Calculated properties

a free-standing Hf₀.₅Zr₀.₅O₂ slab (parent phase: polar orthorhombic Pca21, orientation: (101), cation layers: 8) (polar axis [001], Hf planes alternating with Zr planes, 1×2 cell, 1 × (O²⁻ adsorbed on the + face, O²⁻ removed from the − face) per 74 Å² cell) was studied in r2SCAN+rVV10 (remark: not checked against measurements), where its mean cation–O bond length for 2-coordinate O on the negatively polarized surface equals 2.03 Å, its mean Bader charge q_B of oxygen with 2 cation neighbours at the negatively polarised face equals -1.28 e, its mean cation–O bond length for 3-coordinate O on the negatively polarized surface equals 2.13 Å and its mean Bader charge q_B of oxygen with 3 cation neighbours at the negatively polarised face equals -1.31 e.